Simulation summary

clean TiN (100) facet, MoO2Br2 adsorbed on a full inhibitor layer of acetylacetone (enol) (bound by Hacac → C5H7O2* + ½ H2; 3.4 per nm²), less one molecule per cell,, 1.78 nm² cell | r2SCAN+rVV10 (remark: the adsorbed precursor is ionized, so this holds only at about one per cell) | shortest distance from the molecule's Mo to an inhibitor's H 2.98 Å | height of the precursor's Mo above the undisturbed layer's top heavy atom 1.6 Å | net Bader charge of the adsorbed molecule -0.73 e
W (110), bare, MoO2Cl2 adsorbed on a full inhibitor layer of trimethoxy(propyl)silane (bound by Si(nPr)(OMe)3 → SiC5H13O2* + CH2O* + ½ H2; 2.0 per nm²), 1.48 nm² cell | r2SCAN+rVV10 (remark: the adsorbed precursor is ionized, so this holds only at about one per cell; the reference layer relaxed to a lower form) | shortest distance from the molecule's Mo to an inhibitor's H 3.06 Å | height of the precursor's Mo above the undisturbed layer's top heavy atom -0.9 Å | net Bader charge of the adsorbed molecule -0.70 e